Simulation summary

amorphous InGaZnO4 of low density (5.53 g/cm³), Zn atom (bonded to 4 O at 1.87 to 2.14 Å), defect-free, quenched sample 6 | LAK on r2SCAN geometries (remark: such values missed their lab check; a learned potential made the glass) | ⁶⁷Zn quadrupole coupling C_Q (eQV_zz/h): 46.0 MHz